DFT results

r2SCAN run on P-doped Σ9 (114)[1-10] symmetric tilt grain boundary in bcc Mo, 1.19 solute atoms per nm² (remark: this method missed its lab check) finished: minimum segregation energy over all sites, relative to the most stable bulk Mo site (negative if bound) = -2.12 eV